Simulation summary

According to CCSD(T)//ωB97X-D3(BJ), Cl⁻ formation from gaseous POCl by electron-induced ion-pair dissociation, leaving PO⁺ (remark: not checked against measurements) has a thermochemical threshold Eth(0 K) of 8.52 eV.
According to PBE0-D3(BJ)//ωB97X-D3(BJ), the gas-phase dissociative ionization e⁻ + ReO3Br → ReO3⁺ + Br + 2 e⁻ (remark: not checked against measurements) has a thermochemical threshold Eth(0 K) of 14.24 eV.
According to ωB97M-V//ωB97X-D3(BJ), dissociative electron attachment to gas-phase AlHBr₂ yielding Br⁻ and AlHBr (remark: not checked against measurements) has a thermochemical threshold Eth(0 K) of 1.07 eV.
According to r2SCAN-D4//ωB97X-D3(BJ), the gas-phase dissociative ionization e⁻ + VO(OMe)3 → V(OMe)3 + O⁺ + 2 e⁻ (remark: not checked against measurements) has a thermochemical threshold Eth(0 K) of 20.50 eV.